crystal & symmetry & case & method & remark & result \\
\hline
TiTaC & R3m, No. 160 & $\mathrm{Mo_{Ta}}$ defect (site 1 of 2), 1 in 8 & r2SCAN meta-GGA & - & a 6.095 Å; lattice constant c 14.95 Å; mean dopant–neighbour distance over the 3 closest atoms 2.168 Å; ΔV/V (per-atom volumes) -0.780 % \\
LaRh2P2 & Fmmm & Te substituting for P (4-fold site), 1 in 12 & SOGGA & doubtful: it includes the strain energy of another functional's geometry & substitution energy E$_{sub}$ 2.10 eV \\
Nb3Ir4Zn & P4/mmm & Ni substituting for Ir (next to 4 Ir and 8 Nb), 1 in 16 & r2SCAN+rVV10 & - & substitution energy E$_{sub}$ 0.93 eV \\
Y$_{6}$RuIn$_{2}$ & P31m, No. 157 & - & DFT-LDA & - & mean density of states in a window of roughly ±0.4 eV centred on E$_{F}$ 1.214 states/eV per atom \\
V5RuGe2 & P-4m2 & Pd substituting for Ru, 1 in 4 & r2SCAN meta-GGA & - & a 4.712 Å; lattice constant c 4.774 Å; mean dopant–neighbour distance over the 14 closest atoms 2.778 Å; ΔV/V (per-atom volumes) 0.588 % \\
LaAuO$_{3}$ & P2$_{1}$/m, No. 11 & $\mathrm{Zn_{Au}}$ defect, 1 in 6 & r2SCAN meta-GGA & - & a 3.945 Å; b 6.598 Å; lattice constant c 6.191 Å; mean dopant–neighbour distance over the 4 closest atoms 1.940 Å; ΔV/V (per-atom volumes) -0.991 % \\
Al$_{6}$PAs$_{5}$ & Cm, No. 8 & $\mathrm{Zn_{Al}}$ defect (site 3 of 4), 1 in 18 & DFT (PBEsol) & - & computed maximum gap around the Fermi energy 1.297 eV; computed E$_{gap}$ (HOMO-LUMO) 0.000 eV \\
CoNiCu2 & R3m & (11-20) surface, 5.0 Å film & HSE06 hybrid DFT & doubtful: it includes the strain energy of another functional's geometry & specific surface energy 1.58 J/m2 \\
BaCuBiSe$_{3}$ & P2$_{1}$/m, No. 11 & - & N12 & doubtful: it includes the strain energy of another functional's geometry & formation energy from the elements -0.84 eV atom⁻¹ \\
Ga7N3Sb4 & R3 & - & rMS-RPBEl & - & mean density of states in a window of roughly ±0.4 eV centred on E$_{F}$ 0.172 states/eV per atom \\
MgMn$_{2}$F$_{6}$ & R$\bar{3}$, No. 148 & - & PBEsol+DMFT & - & largest long-lived d-shell local moment in the paramagnetic state 4.924 Bohr magnetons; largest instantaneous d-shell magnetic moment 4.931 Bohr magnetons \\
KLiS & P6$_{3}$/mmc, No. 194 & (11$\bar{2}$0) surface plane, 4.2 Å film & HSE06 hybrid DFT & - & computed band-gap energy 2.93 eV \\
skutterudite Ru$_4$TbP$_{12}$ & - & neutral P vacancy, 34 atoms/cell & rMS-RPBEl & - & mean density of states in a window of roughly ±0.4 eV centred on E$_{F}$ 0.350 states/eV per atom; spin polarization near the Fermi level -43.87 %; M$_{tot}$ per cell 12.01 Bohr magnetons; max. atomic spin moment m$_{s}$ 5.703 Bohr magnetons \\
scandium(III) selenide & Fddd, No. 70 & (001) surface plane, 17.1 Å film & DFT (PBEsol) & - & specific surface energy 0.50 J/m2 \\
europium(II) hydride & Pnma, No. 62 & - & BEEF-vdW & - & max. atomic spin moment m$_{s}$ 6.621 Bohr magnetons \\
AgZn$_{4}$ & Immm, No. 71 & (110) surface plane, 9.2 Å film & MGGAC & - & mean density of states in a window of roughly ±0.2 eV centred on E$_{F}$ 0.296 states/eV per atom \\
SrCu$_{2}$SnSb$_{2}$ & P$\bar{3}$m1, No. 164 & - & HSE06 hybrid DFT & - & mean density of states in a window of roughly ±0.4 eV centred on E$_{F}$ 0.125 states/eV per atom \\
Fe3Si4 & C2/m & - & r2SCAN+rVV10 & - & mean density of states in a window of roughly ±0.2 eV centred on E$_{F}$ 0.442 states/eV per atom; spin polarization near the Fermi level -21.56 %; max. atomic spin moment m$_{s}$ 1.934 Bohr magnetons \\
Ge$_{15}$C & P1, No. 1 & - & DFT (PBEsol) & - & mean density of states in a window of roughly ±0.4 eV centred on E$_{F}$ 0.088 states/eV per atom \\
ordered W$_{0.1}$Mo$_{0.9}$ & P4/mmm, No. 123 & (110) surface plane, 8.9 Å film & DFT (PBEsol) & - & specific surface energy 3.19 J/m2 \\
CoPd$_{4}$Al$_{5}$ & P4/mmm, No. 123 & (101) surface plane, 11.6 Å film & HSE12s & - & computed band-gap energy 0.00 eV \\
Y6MoO12 & R-3 & - & r2SCAN0 & - & computed maximum gap around the Fermi energy 4.622 eV; computed E$_{gap}$ (HOMO-LUMO) 4.622 eV \\
Sr$_{2}$ZnGa$_{4}$Al$_{3}$ & P$\bar{4}$m2, No. 115 & neutral $\mathrm{Al_{Ga}}$ defect (site 1 of 3), 30-atom cell, from the pure elements & HSE06 hybrid DFT & doubtful: it includes the strain energy of another functional's geometry & ΔE$_{f}$ 0.23 eV \\
Mg$_{7}$In$_{2}$Ga$_{2}$ & C2/m, No. 12 & (100) surface plane, 6.8 Å film & HSE06 hybrid DFT & - & electron work function 3.82 eV \\
W$_{4}$Rh$_{5}$Zn & P4/mmm, No. 123 & (101) surface plane, 8.2 Å film & AM05 & - & mean density of states in a window of roughly ±0.2 eV centred on E$_{F}$ 0.756 states/eV per atom \\
Sc4STe5 & C2/m & (010) surface, 7.8 Å film & DFT-LDA & - & valence band maximum below the vacuum level 4.95 eV \\
ordered In$_{0.8}$Al$_{0.2}$P$_{0.8}$Sb$_{0.2}$ & Imm2, No. 44 & (100) surface plane, 8.4 Å film & r2SCAN meta-GGA & - & electron affinity (EA) 3.89 eV \\
W$_{3}$Se$_{2}$Te$_{4}$ & P3m1, No. 156 & $\mathrm{As_{Se}}$ defect (site 2 of 2), 1 in 8 & DD-RSH-CAM & doubtful & computed maximum gap around the Fermi energy 0.295 eV; M$_{tot}$ per cell 0.000 Bohr magnetons; max. atomic spin moment m$_{s}$ 0.001 Bohr magnetons \\
ordered Sn$_{0.5}$Ge$_{0.5}$Te & Pmc2$_{1}$, No. 26 & 2D slab, 1 layer & DFT-LDA & doubtful: it includes the strain energy of another functional's geometry & formation energy from the elements 0.01 eV atom⁻¹ \\
RhIn$_{2}$ & Fm$\bar{3}$m, No. 225 & (111) surface plane, 14.5 Å film & DFT-LDA & doubtful & mean density of states in a window of roughly ±0.2 eV centred on E$_{F}$ 0.606 states/eV per atom \\
Au$_{3}$Ag$_{12}$In & P4/mmm, No. 123 & neutral $\mathrm{V_{Ag}}$ defect (site 5 of 5), 32-atom cell & r2SCAN meta-GGA & - & average outward displacement of the defect's nearest neighbors -0.036 Å; max. displacement of host atoms 0.103 Å \\
Hf$_{4}$CuZn$_{3}$ & P4/mmm, No. 123 & neutral $\mathrm{V_{Zn}}$ defect (site 2 of 2), 32-atom cell & r2SCAN+SOC & - & mean density of states in a window of roughly ±0.4 eV centred on E$_{F}$ 0.763 states/eV per atom \\